DFT results

Calculations on a chlorine interstitial defect (Cl_{i}) in w-AlN (under the most favourable growth conditions for the dopant, Δμ_Cl = -1.63 eV relative to the elemental phase) with r2SCAN with HSE06 band edges (remark: a lower state may be missing; not converged with the cell's size; not checked against measurements) yield an E_form at the VBM (q = +1) of 5.85 eV, an E_form at the VBM (q = 0) of 9.06 eV, an E_form at the VBM (q = -1) of 12.21 eV and a defect formation energy at mid-gap of 8.65 eV.

Calculations on the TaO2 + Cl channel of gas-phase TaO2Cl dissociation with ωB97M-V//ωB97X-D3(BJ) (remark: not checked against measurements) yield a bond dissociation energy at 0 K of 4.65 eV.

Calculations on the band of the O-H stretch of hydrogen-bonded OH bonded to Hf and Si (one mode per cell) at the reacting site after the step O-H* + HfCl4 → O-HfCl3* + HCl on amorphous SiO2 with 4.1 OH/nm² (1.5 nm² supercell) with r2SCAN+rVV10 (remark: one small patch, and a learned potential made the glass; the product may have lower forms) yield an avg. bond length (stretching bonds) of 0.980 angstrom, a longitudinal Cartesian force constant between the bonded atoms of 40.9 eV/Å² and a hydrogen-bonded H···O separation of 1.99 angstrom.

With PBE0-D3(BJ)//ωB97X-D3(BJ), we obtain for the gas-phase dissociation GaMe2(NC4H8) → GaMe(NC4H8) + CH3 (ligand: pyrrolidino) (remark: not checked against measurements) a bond dissociation energy at 0 K of 3.18 eV.

Calculations on an O atom (bonded to 3 In; 3.89 Å from the defect) at interstitial H (charge -1; as a hydroxyl; nearest metals Ga at 2.4 Å, In at 2.5 Å, Zn at 2.7 Å, In at 2.9 Å and In at 3.0 Å) in a-InGaZnO4 (low density, 4.75 g/cc) with HSE06 on r2SCAN geometries (remark: such values missed their lab check; a learned potential made the glass; metals trap two of the electrons, and in HSE06 such forms are almost never as stable as charge +1) yield a ¹⁷O quadrupolar coupling constant C_Q of 4.54 MHz.

Calculations on Er-substituted wurtzite AlN (41.7% cation-site substitution) (no applied stress, one SQS realization with cell contents Al28Er20N48) with r2SCAN+rVV10 yield a static relative permittivity εr normal to c at constant strain of 10.28 and an ε33^S (static) of 13.23.

Calculations on the reaction Si-N + NH3 → Si-NH2 + H-N of one molecule with one Si-N bond in Si4O5N2 in non-crystalline form (at a typical 1.71 Å bond making Si–N–Si angles of 113° and 129°, target Si bonded to 4 N, leaving N to 3 Si) with r2SCAN on r2SCAN+rVV10 geometries (remark: the same calculation in r2SCAN+rVV10 missed its lab check on reaction energies; a learned potential made the glass; other bonds change too; the attacked bond doesn't fully break) yield a ΔrE relative to the infinitely separated molecule and glass, negative if exoergic of 2.33 eV.

With r2SCAN-D4//ωB97X-D3(BJ), we obtain for the gas-phase dissociative electron attachment e⁻ + SeCl(OMe) → SeCl⁻ + OCH3 (remark: not checked against measurements) a 0 K thermochemical threshold energy of -0.16 eV.

With HISS, we obtain for interstitial Hf in monoclinic HfO2 in P21/c (net spin 0 μB at charge +4 and 1 μB at charge +3) (remark: an unsure charge correction; such values missed their lab check) an Eem for electron capture at q = +4 (vertical, if radiative) of 1.82 eV and a vertical photoionisation energy for electron release from charge state +3 of 3.63 eV.

Calculations on substitutional nickel (Ni_{Mo}) in Mo in #229 with DFT (r2SCAN) (remark: not checked against measurements) yield an E_sol(Ni) vs. bulk Ni of 0.99 eV.

With ωB97M-V//ωB97X-D3(BJ), we obtain for the gas-phase reaction VH⁻ → V⁻ + H (remark: not checked against measurements) a 0 K dissociation energy of 2.60 eV.

With HSE06 ΔSCF on r2SCAN geometries, we obtain for a Zn atom (neighbours O at 1.95, 1.99 and 2.07 Å; H at 1.61 Å; nearest metal Zn at 2.79 Å; 1.61 Å from the defect) at interstitial H (charge -1; as H on metal; nearest metals Zn at 1.6 Å, In at 2.1 Å, Ga at 2.7 Å, Zn at 2.8 Å and In at 3.2 Å) in amorphous phase of In-Ga-Zn-O with 2:1:1 cation stoichiometry (remark: not checked against measurements; a learned potential made the glass; usually not the lowest form at this charge; without the cell's charged background, about 0.2 eV higher per unit of positive charge) a ΔBE(Zn 2p) relative to the Zn mean in the defect-free film of -0.07 eV.